Computed values

1. V4ZnC2S in P-6m2, neutral Zn vacancy, 32-atom cell: DFT-HSE06 DOS within ~0.4 eV of E$_{F}$ 0.455 states/eV per atom
2. BaSi$_{2}$ (barium silicide) in P6/mmm: r²SCAN+SOC DOS within ~0.4 eV of E$_{F}$ 0.526 states/eV per atom
3. Ni$_{2}$Ge (dinickel germanide) in P6$_{3}$/mmc: TM DOS within ~0.4 eV of E$_{F}$ 0.577 states/eV per atom
4. Ti$_{2}$In$_{2}$N(11$\bar{2}$0) slab in R$\bar{3}$m, 9.4 Å film: AM05 (remark: doubtful: it includes the strain energy of another functional's geometry) surface energy γ 1.46 J/m²
5. tetragonal barium tungsten oxide, Gd substitutional on W, 1 in 4: DFT-r2SCAN net spin magnetic moment per cell 4 μB, largest single-site spin moment (m$_{max}$) 6.747 μB
6. ordered Hf$_{0.5}$Zr$_{0.5}$W$_{2}$ in F$\bar{4}$3m: DFT-PBEsol DOS within ~0.4 eV of E$_{F}$ 0.467 states/eV per atom, modulus of rigidity (Hill average) 93.60 GPa, Young's modulus (Voigt–Reuss–Hill average) 247.3 GPa, c$_{11}$ 339.1 GPa, c$_{12}$ 176.3 GPa, c$_{44}$ 102.8 GPa
7. Li$_{4}$Sc$_{3}$InTe$_{8}$ in C2/m: DFT-r2SCAN (remark: doubtful: the gap is so narrow that the bands may be inverted) hole effective mass m$_{h}$* harmonically averaged over directions 0.333 mₑ
8. cubic trihafnium tetranitride, Ba substitutional on Hf, 1 in 12: DFT-HSE06 substitution energy E$_{sub}$ 6.42 eV